{"compound": "Li2ReCl6", "space_group": "P-31m", "method": "rVV10", "remark": "not the ground state", "net moment [μB per atom]": 0.33}
{"compound": "Y2MnZrS6", "space_group": "R3", "system": "(10-10)-plane biaxial strain: -0.8%", "method": "HSE06", "net moment [μB per atom]": 0.50}
{"compound": "TlCdCrF6", "space_group": "P312", "method": "rMS-RPBEl", "net moment [μB per atom]": 0.33}
{"compound": "Pd9Ni2Au", "space_group": "P4/mmm", "system": "P = 3 GPa", "method": "PBEsol", "net moment [μB per atom]": 0.27}
{"compound": "VSn2S4Se2", "space_group": "Cm", "system": "ferromagnetic (001) sheets with alternating magnetization", "method": "rVV10", "net moment [μB per atom]": 0.00}
{"compound": "RuNi3Pt2", "space_group": "P3m1", "method": "PBEsol", "net moment [μB per atom]": 0.28}
{"compound": "VSe2", "space_group": "P63mc", "method": "HSE06+D3(BJ)", "net moment [μB per atom]": 0.33}
{"compound": "RuIr2Co", "space_group": "Pmmm", "system": "parallel spin configuration", "method": "MS0", "remark": "doubtful", "net moment [μB per atom]": 0.37}